DFT results

HSE06 gives PtGeO4 (P2/m) a computed bandgap of 1.41 eV. r2SCAN+U gives PbIn2NpBr8 (P2/m) a magnetic moment of 0.25 μB/atom. r²SCAN gives Mg2Rh2Zn (P4/mbm) a single-crystal elastic constant C11 of 179 GPa, a single-crystal elastic constant C12 of 114 GPa, a single-crystal elastic constant C13 of 83.1 GPa, a single-crystal elastic constant C33 of 113 GPa, a single-crystal elastic constant C44 of 51.7 GPa and a single-crystal elastic constant C66 of 63.6 GPa. r²SCAN gives Sc3NiPd2Ga3 (P-62m) an optical dielectric constant (real part, 633 nm) of 0.45 and a dielectric loss factor ε″ at 633 nm wavelength of 24. r²SCAN gives Cr3Al (Pm-3n) a mean atomic volume of 14.5 Å^3/atom. r²SCAN gives LaP5 (P2_1/m) a single-crystal elastic constant C44 of 27.9 GPa, a single-crystal elastic constant C55 of 34.4 GPa, a single-crystal elastic constant C66 of 32.0 GPa, a single-crystal elastic constant C15 of -9.7 GPa, a single-crystal elastic constant C25 of -9.0 GPa and a single-crystal elastic constant C35 of -21.0 GPa. r2SCAN+rVV10 gives Ba6AsSe2Br3 (C2/m) a mean atomic volume of 36.1 Å^3/atom. r²SCAN gives NiAuGa4 (P4/mmm) a main component V_zz of the EFG tensor at Ni of 0.75 ×10²¹ V/m², a nickel electric field gradient (EFG) asymmetry parameter of 0.00, a Ni NQCC (absolute value) of 2.95 MHz, a highest-frequency Ni NQR line of 1.48 MHz, a main component V_zz of the EFG tensor at Ga of -4.68 ×10²¹ V/m² and a gallium electric field gradient (EFG) asymmetry parameter of 0.92. r²SCAN gives Sc8OS3 (R-3m) a spontaneous magnetization of 0.042 T and a spin polarization P at the Fermi energy of -19 %. r²SCAN predicts that TiPd8 (I4/mmm) has an unscreened Drude ħω_p of 5.02 eV, a lowest of the three principal unscreened plasma energies of 4.83 eV, a lowest plasmon frequency of 8.43 eV, a plasmonic FOM (−Re ε/Im ε) at 633 nm of 0.29, an absorptance averaged over the solar spectrum in the opaque limit of 31 % and a T_lum (film thickness 10 nm) of 14 %. r²SCAN predicts that CaV2Al20 (Fd-3m) has an optical dielectric constant (real part, 633 nm) of -9.5 and a dielectric loss factor ε″ at 633 nm wavelength of 32. r2SCAN+rVV10 gives Mg2RhBi2 (I41/amd) a mean atomic volume of 24.2 Å^3/atom. r²SCAN predicts that SrSnSe2F (P4/nmm) has a single-crystal elastic constant C11 of 104 GPa, a single-crystal elastic constant C12 of 29.6 GPa, a single-crystal elastic constant C13 of 25.8 GPa, a single-crystal elastic constant C33 of 36.5 GPa, a single-crystal elastic constant C44 of 14.0 GPa and a single-crystal elastic constant C66 of 32.3 GPa. r2SCAN+rVV10 gives C16H13BrOS (Cc) a mean atomic volume of 10.4 Å^3/atom. r²SCAN gives Li3SbO3 (I-43m) a convex hull distance ΔE_hull of 34 meV atom⁻¹, an E_coh of 4.14 eV/atom, a density of 4.01 g/cm3 and a formation energy per atom including spin-orbit coupling of -1.884 eV/atom. r²SCAN predicts that LaPd2Al2 (P4/nmm) (remark: elastically unstable) has a single-crystal elastic constant C11 of 147 GPa, a single-crystal elastic constant C12 of 67.0 GPa, a single-crystal elastic constant C13 of 92.9 GPa, a single-crystal elastic constant C33 of 130 GPa, a single-crystal elastic constant C44 of 24.4 GPa and a single-crystal elastic constant C66 of -2.5 GPa.